Calculated properties

Cs2Cr3Se4 (space group Fmm2) by DFT (PBE) -> density ρ 4.42 g/cm³, cohesive energy 3.38 eV per atom
portlandite (CaO₂H₂) by r2SCAN+rVV10 -> net magnetization 0.0 Bohr magnetons per atom
triclinic PN₂H (space group #1) by DFT (r2SCAN) (remark: without LO-TO splitting) -> top zone-centre optical mode 3528 cm^-1
cubic Pt₃Zr₃Sb₄ (space group #220) by r2SCAN+rVV10 -> average volume per atom 21 Å³/atom
rhombohedral Lu₃Tl₂AsTe₄ (space group #166) by r2SCAN+rVV10 -> E_f -1.3 eV per atom
hexagonal GaMn₆TbGe₅ (space group #187) by DFT (r2SCAN) (remark: 4f moments left out) -> maximum on-site magnetic moment 3.26 μ_B, saturation magnetisation μ_0M_s 0.00 T, spin polarization ratio at the Fermi energy (absolute value) 0.0 %, FM stabilisation energy against the most favourable competing order -36 meV per magnetic atom
Cu2InAlS4 (space group I-4) by DFT (r2SCAN) -> net magnetization 0.0 Bohr magnetons per atom
monoclinic MnVB₂ (space group #15) by DFT (r2SCAN) -> density ρ 6.08 g/cm³, signed distance to the hull of all other phases (positive above) 66 meV atom⁻¹, cohesive energy 5.70 eV per atom, DOS at the Fermi level 0.43 per eV per atom
trigonal AgSbP₂Se₆ (space group #163) by r2SCAN+rVV10 -> energy released on O₂ uptake 5.73 eV per molecule, relative mass taken up as O₂ in the first step 10.2 %
trigonal MnHg₂Te₃ (space group #156) by r2SCAN+rVV10 -> average volume per atom 33 Å³/atom
rhombohedral SrBaNF (space group #160) by DD-r2SCANH with spin-orbit coupling -> energy by which the lowest direct gap exceeds the band gap with the DD-r2SCANH functional 0.04 eV
trigonal HgPd₂Sb₂ (space group #156), spin polarisation off by r2SCAN+rVV10 -> density ρ 10.05 g/cm³, cohesive energy 3.35 eV per atom, DOS at the Fermi level 0.448 per eV per atom
monoclinic V₂CaO₆ (space group #15) by r2SCAN+rVV10 -> density ρ 3.72 g/cm³, signed distance to the hull of all other phases (positive above) 42 meV atom⁻¹, cohesive energy 6.05 eV per atom
α-Bi₂Te₃ by r2SCAN+D4 -> E_f -0.3 eV per atom; vs measured: formation enthalpy -77.4 kJ/mol (298 K)
cubic Bi₄BaK (space group #216) by DFT (r2SCAN) -> theoretical band-gap energy 0.0 eV
Sm3Lu3MoTe2 (space group P-62m) by DFT (PBEsol) (remark: 4f moments left out) -> net magnetization 0.0 Bohr magnetons per atom